DFT results

| Crystal | Space group | Case | Functional | Result |
|---|---|---|---|---|
| C4H5F3O3 | #2 | - | HSE06+D3 | calculated smallest direct gap 6.975 eV |
| Al7As4Sb3 | #146 | under uniaxial strain of +0.8% in the [0001] direction | HSE06 | average electron effective mass 0.32 m0 |
| ordered CdS0.6Se0.4 | #71 | [001]–[100] shear strain: +1.5% | HSE06 | mean nearest-neighbour distance 2.723 Å; shortest Cd–neighbor distance in the first coordination shell 2.703 Å; maximum first-shell bond length around cadmium 2.889 Å |
| HP1-SiS2 | P21/c | - | evGW0@r2SCAN | calculated energy gap 5.17 eV |